{"compound": "CGe4La4NSc4", "space_group": "Cmmm", "system": "uniaxial strain ε = +0.8% along [100]", "method": "DFT (PBEsol)", "computed energy gap [eV]": 0.00}